Simulation summary

Compound	Functional	Remark	Result
InxGa1−xAs (x = 0.9375)/AlAs1−xSbx (x = 0.375) heterojunction on InP(001)	HSE06 + SOC	-	CBM of AlAs0.625Sb0.375 relative to In0.9375Ga0.0625As 0.988 eV; VBM of In0.9375Ga0.0625As relative to AlAs0.625Sb0.375 0.188 eV; calculated E_g(In0.9375Ga0.0625As) 0.346 eV; calculated E_g(AlAs0.625Sb0.375) 1.523 eV
SrSn(010)/CaSb2O6(10-11) junction	r2SCAN+rVV10	this method failed a lab check: work of separation	work of separation W_sep 1.79 J m⁻²
AlP1−xSbx (x = 0.1875)/AlAs0.375P0.5625Sb0.0625 heterojunction on GaAs(110)	HSE06 + SOC	-	CBM of AlAs0.375P0.5625Sb0.0625 relative to AlP0.8125Sb0.1875 0.081 eV; VBM of AlP0.8125Sb0.1875 relative to AlAs0.375P0.5625Sb0.0625 0.182 eV; calculated E_g(AlP0.8125Sb0.1875) 1.595 eV; calculated E_g(AlAs0.375P0.5625Sb0.0625) 1.858 eV
InGaP2(001) contacted by TiS	r²SCAN	-	energy per unit interface area 0.93 J m⁻²
IrO2(110)/Sb(0001) junction	r2SCAN+rVV10	-	work of separation W_sep 1.38 J m⁻²; shortest distance across the interface 2.01 Å; contact potential difference V_CPD 1.76 eV
c-BN(001) contacted by RhIn	r2SCAN with HSE06 band edges	this method failed its lab check	E_c − E_F at the interface 2.77 eV; E_F − E_v at the interface 3.01 eV
Ba2BiSbO6(11-20)/Y3Al5O12(110) junction	r2SCAN+rVV10	-	shortest distance across the interface 1.77 Å
crystalline Mo3AlC4 on amorphous ZrO2 with 7 O/nm² between them	r2SCAN with HSE06 band edges	a learned potential made the glass; doubtful	E_F − E_v at the interface 3.889 eV
W(110)/YAlO3(010)	r2SCAN+rVV10	-	film–substrate separation 1.81 Å
SrZrO3/La0.5Bi0.5Sc0.75Lu0.25O3 heterojunction on LaScO3(001)	a dielectric-dependent hybrid + SOC	-	VBM of SrZrO3 relative to La0.5Bi0.5Sc0.75Lu0.25O3 -1.181 eV; calculated E_g(SrZrO3) 5.902 eV; calculated E_g(La0.5Bi0.5Sc0.75Lu0.25O3) 3.851 eV
GaSb(110) contacted by PtSi	r²SCAN	-	energy per unit interface area 0.44 J m⁻²
Bi2S3(100) on a PbTi3O7(100) substrate	r2SCAN+rVV10 with HSE06 band edges	-	VBM of Bi2S3 relative to PbTi3O7 0.69 eV
AlAs0.1875P0.625Sb0.1875/InxGa1−xP (x = 0.4375) heterojunction on Al0.75Ga0.25As(001)	HSE06 + SOC	-	CBM of In0.4375Ga0.5625P relative to AlAs0.1875P0.625Sb0.1875 0.279 eV; VBM of AlAs0.1875P0.625Sb0.1875 relative to In0.4375Ga0.5625P 0.003 eV; calculated E_g(AlAs0.1875P0.625Sb0.1875) 1.647 eV; calculated E_g(In0.4375Ga0.5625P) 1.930 eV
Sr(111)/Li2O(111)	r2SCAN+rVV10	-	film–substrate separation 3.06 Å
crystalline W3AlN4/amorphous ZrO2 interface, with 2 interfacial O atoms per nm²	r²SCAN	a learned potential made the glass; this method failed its lab check	Φ_m,eff 3.838 eV
In0.25Ga0.75P/Hg0.125Zn0.875S0.6875Se0.3125 on GaAs(110)	HSE06 + SOC	this method failed a lab check: barrier for electrons	CBM of Hg0.125Zn0.875S0.6875Se0.3125 relative to In0.25Ga0.75P -0.397 eV
TaC(100)/BaH2(011) junction	r2SCAN+rVV10	-	shortest distance across the interface 1.87 Å; interface dipole potential step ΔV 1.47 eV
Ni(111) on Ga2O3(0001) (corundum structure)	r2SCAN+rVV10	-	film–substrate separation 2.00 Å
K2PdCl6(110) on an Ag2MoO4(110) substrate	r2SCAN+rVV10 with HSE06 band edges	-	VBM of K2PdCl6 relative to Ag2MoO4 -0.88 eV; CBM of K2PdCl6 relative to Ag2MoO4 -2.24 eV
Re(0001)/β-silicon nitride-type Si3N4(10−10)	r2SCAN+rVV10 with HSE06 band edges	-	E_c − E_F at the interface 3.49 eV
Pb(001)/Ni2B(101)	r2SCAN+rVV10	-	work of separation W_sep 2.12 J m⁻²; min(W_sep, 2γ_metal) 0.93 J m⁻²; contact angle 0 °; film–substrate separation 1.90 Å
Pt3Sn(111) on Mg-ended KMgF3(001) (cubic perovskite structure)	r2SCAN+rVV10	this method failed a lab check: a work of adhesion's change between two substrates	work of separation W_sep 0.57 J m⁻²; min(W_sep, 2γ_metal) 0.57 J m⁻²; contact angle 132 °
HgxMg1−xSe (x = 0.0625)/HgxZn1−xSe (x = 0.625) heterojunction on Hg0.4375Mg0.5625Se(001)	HSE06 + SOC	-	CBM of Hg0.625Zn0.375Se relative to Hg0.0625Mg0.9375Se -1.483 eV; VBM of Hg0.0625Mg0.9375Se relative to Hg0.625Zn0.375Se -0.931 eV; calculated E_g(Hg0.0625Mg0.9375Se) 2.900 eV; calculated E_g(Hg0.625Zn0.375Se) 0.486 eV
bilayer with SnS2 on top of ZrNCl	r2SCAN+rVV10 with HSE06 band edges	-	CBM of SnS2 relative to ZrNCl -0.419 eV
4H-SiC(000-1) contacted by HfN	r2SCAN with HSE06 band edges	this method failed its lab check	E_c − E_F at the interface 1.00 eV; E_F − E_v at the interface 2.14 eV
crystalline HfLu/amorphous ZrO2 interface	r²SCAN	a learned potential made the glass; this method failed its lab check	Φ_m,eff 3.388 eV
LaH2(111)/KTbS2(0001) junction	r2SCAN+rVV10	-	shortest distance across the interface 2.79 Å; interface dipole potential step ΔV 1.68 eV
monoclinic HfZrO4(10-2) [ferroelectric hafnia (210)] on an AlGaN2(100) [wurtzite (11-20)] substrate	r2SCAN+rVV10 with HSE06 band edges	-	VBM of HfZrO4 relative to AlGaN2 -1.27 eV; CBM of HfZrO4 relative to AlGaN2 0.07 eV
MgTe/Hg0.5Mg0.5S0.25Te0.75 on CdTe(001)	HSE06 + SOC	-	CBM of Hg0.5Mg0.5S0.25Te0.75 relative to MgTe -1.420 eV; VBM of MgTe relative to Hg0.5Mg0.5S0.25Te0.75 -0.487 eV; calculated E_g(MgTe) 2.935 eV; calculated E_g(Hg0.5Mg0.5S0.25Te0.75) 1.028 eV
BaZrxTi1−xO3 (x = 0.5)/KNbO3 heterojunction on SrSnO3(001)	a dielectric-dependent hybrid + SOC	-	VBM of BaZr0.5Ti0.5O3 relative to KNbO3 -0.245 eV; calculated E_g(BaZr0.5Ti0.5O3) 4.103 eV; calculated E_g(KNbO3) 2.796 eV
1L-SnS/PtTe2 interface	r2SCAN+rVV10	-	unrelaxed W_sep 0.356 J m⁻²; vertical separation d_z at the interface 3.238 Å; contact work function 4.400 eV; ΔE_vac on adding the sheet -0.186 eV
Ta6S(001)/CuAl2(211) junction	r2SCAN+rVV10	-	work of separation W_sep 4.30 J m⁻²; shortest distance across the interface 2.49 Å; contact potential difference V_CPD -0.55 eV